Computed values

* Pd₃Ag₂Sn (P2/m), Zn-on-Pd substitution (ZnPd) (next to 6 Ag, 4 Pd and 2 Sn), 1 out of 12: r²SCAN substitution energy 0.53 eV